HfOS in P213, P substituting for S, 1 in 8
functional: DFT (PBEsol)
net spin moment of the cell: 0.999 μB
largest spin moment on one atom: 0.266 μB

BaSrHfZrO6 in P4/mmm, tetragonal, lanthanum substitutional on zirconium (La_Zr), 1-in-4 replacement
functional: DFT (PBEsol)
remark: doubtful: the moment doesn't fit the electron count, so bands are partly filled on this k-mesh
net spin moment of the cell: 0.556 μB
largest spin moment on one atom: 0.081 μB

Cd3ZnSe2Te2 in P3m1, trigonal, copper substitutional on zinc (Cu_Zn), 1-in-4 replacement
functional: revPBE
remark: doubtful: the moment doesn't fit the electron count, so bands are partly filled on this k-mesh
net spin moment of the cell: 0.530 μB
largest spin moment on one atom: 0.164 μB

Ba2OI2 in Ibam, orthorhombic, tellurium substitutional on iodine (Te_I), 25% Te doping
functional: DFT (PBE)
net spin moment of the cell: 1 μB

GaAl4As3Sb2 in Cm, monoclinic, silicon substitutional on antimony (Si_Sb) (site 1 of 2), 1-in-6 replacement
functional: DFT (PBEsol)
remark: doubtful
net spin moment of the cell: 0.075 μB
largest spin moment on one atom: 0.006 μB

4H-zinc sulphide in P63mc, hexagonal, phosphorus substitutional on sulfur (P_S) (site 1 of 2), 1-in-16 replacement
functional: RPBE
remark: doubtful: the moment doesn't fit the electron count, so bands are partly filled on this k-mesh
net spin moment of the cell: 0.555 μB
largest spin moment on one atom: 0.232 μB

potassium nitrate in R3m, rhombohedral, barium substitutional on potassium (Ba_K), 1-in-7 replacement
functional: r2SCAN meta-GGA
net spin moment of the cell: 0.998 μB
largest spin moment on one atom: 0.125 μB

HfTi3O8 in C222, N substituting for O (site 2 of 3), 1 in 24
functional: DFT (PBEsol)
remark: doubtful
net spin moment of the cell: 1 μB

anatase hafnia, scandium substitutional on hafnium (Sc_Hf), 1-in-10 replacement
functional: DFT (PBE)
net spin moment of the cell: 1 μB
largest spin moment on one atom: 0.070 μB

magnesium nickel sulfide MgNi4S8 in R-3m, rhombohedral, tin substitutional on nickel (Sn_Ni) (site 2 of 2), 1-in-8 replacement
functional: DFT (PBEsol)
net spin moment of the cell: 0.897 μB
largest spin moment on one atom: 0.458 μB

SbSI in Pnma, Se substituting for I, 1 in 8
functional: PBE+D3(BJ)
net spin moment of the cell: 0.960 μB
largest spin moment on one atom: 0.293 μB

Te6O11Br2 in Cmcm, neutral O interstitial, 38-atom cell
functional: PBE+D4
net spin moment of the cell: 2 μB
largest spin moment on one atom: 1.095 μB

Hg3SeTe2 in I-4m2, tetragonal, arsenic substitutional on selenium (As_Se), 1-in-5 replacement
functional: DFT (PBEsol)
remark: doubtful
net spin moment of the cell: 0.410 μB
largest spin moment on one atom: 0.046 μB

barium lanthanum tantalum oxide Ba2LaTaO6 in R-3, rhombohedral, tungsten substitutional on tantalum (W_Ta), 1-in-4 replacement
functional: r2SCAN meta-GGA
remark: doubtful
net spin moment of the cell: 0.500 μB
largest spin moment on one atom: 0.170 μB

MgZn4SSe4 in Cm, monoclinic, arsenic substitutional on selenium (As_Se) (site 3 of 4), 1-in-12 replacement
functional: DFT (PBE)
remark: doubtful
net spin moment of the cell: 0.998 μB

RbBF4 in Cmcm, neutral Rb vacancy, 36-atom cell
functional: DFT (PBE)
net spin moment of the cell: 1 μB
largest spin moment on one atom: 0.100 μB

scandium aluminum nitride ScAl3N4 in P3m1, trigonal, cadmium substitutional on aluminum (Cd_Al) (site 1 of 3), 1-in-12 replacement
functional: DFT-LDA
remark: doubtful
net spin moment of the cell: 1 μB

willemite-II silicon nitride, selenium substitutional on nitrogen (Se_N), 1-in-16 replacement
functional: DFT (PBEsol)
remark: doubtful
net spin moment of the cell: 0.480 μB
largest spin moment on one atom: 0.019 μB

In2Ga2SSe3 in P3m1, trigonal, lead substitutional on indium (Pb_In) (site 1 of 2), 12.5% Pb doping
functional: PW91
remark: doubtful: the moment doesn't fit the electron count, so bands are partly filled on this k-mesh
net spin moment of the cell: 0.666 μB
largest spin moment on one atom: 0.070 μB

alpha-beryllium chloride, selenium substitutional on chlorine (Se_Cl), 5% Se doping
functional: r²SCAN+D3(BJ)
net spin moment of the cell: 1 μB
largest spin moment on one atom: 0.536 μB

ferroelectric sodium nitrite, tungsten substitutional on sodium (W_Na), 1-in-8 replacement
functional: DFT (PBEsol)
net spin moment of the cell: 1 μB
largest spin moment on one atom: 0.101 μB

scandium zinc aluminum oxide ScZnAlO4 in R3m, rhombohedral, lithium substitutional on zinc (Li_Zn), (0001) biaxial strain ε∥ = -3% (ordered-cell indexing), 1 of 4 sublattice sites
functional: DFT (PBEsol)
remark: doubtful
net spin moment of the cell: 0.958 μB
largest spin moment on one atom: 0.143 μB

α-cadmium indium selenide, neutral vacant cadmium site (Vac_Cd), 28-atom supercell
functional: r2SCAN meta-GGA
net spin moment of the cell: 2 μB
largest spin moment on one atom: 0.299 μB

molybdenum(VI) oxide-II, nitrogen substitutional on oxygen (N_O) (site 2 of 3), 1-in-24 replacement
functional: r2SCAN meta-GGA
net spin moment of the cell: 1 μB
largest spin moment on one atom: 0.621 μB

molybdenum disulphide, iron substitutional on molybdenum (Fe_Mo) in a sheet, 25% Fe doping
functional: PW91
net spin moment of the cell: 2 μB
largest spin moment on one atom: 1.817 μB

aluminum antimonide in I-4m2, tetragonal, neutral vacant aluminum site (Vac_Al), +1.6% biaxial strain in the (001) plane, 54-atom supercell
functional: DFT (PBE)
remark: doubtful: the moment doesn't fit the electron count, so bands are partly filled on this k-mesh
net spin moment of the cell: 0.748 μB
largest spin moment on one atom: 0.051 μB

GeSi2O6 in C2, monoclinic, nitrogen substitutional on oxygen (N_O) (site 2 of 3), 4.17% N doping
functional: DFT-LDA
net spin moment of the cell: 1 μB
largest spin moment on one atom: 0.825 μB

Mg2SnSiN4 in I-4, tetragonal, copper substitutional on magnesium (Cu_Mg) (site 1 of 2), 1-in-8 replacement
functional: DFT (PBEsol)
remark: doubtful: the moment doesn't fit the electron count, so bands are partly filled on this k-mesh
net spin moment of the cell: 0.777 μB
largest spin moment on one atom: 0.345 μB

cadmium(II) oxide in Fm-3m, cubic, phosphorus substitutional on oxygen (P_O), 1-in-16 replacement
functional: HSEsol
remark: doubtful
net spin moment of the cell: 0.250 μB
largest spin moment on one atom: 0.044 μB

lead zirconium titanium oxide Pb3ZrTi2O9 in P4mm, tetragonal, bismuth substitutional on lead (Bi_Pb) (site 1 of 3), 1-in-6 replacement
functional: DFT (PBEsol)
remark: doubtful
net spin moment of the cell: 0.156 μB
largest spin moment on one atom: 0.088 μB

wurtzite aluminum nitride in P63mc, hexagonal, neutral vacant aluminum site (Vac_Al), 36-atom supercell
functional: r2SCAN meta-GGA
net spin moment of the cell: 3 μB

InAl3AsSb3 in R3m, rhombohedral, mercury substitutional on indium (Hg_In), 1-in-4 replacement
functional: vdW-DF2
remark: doubtful
net spin moment of the cell: 0.000 μB
largest spin moment on one atom: 0.000 μB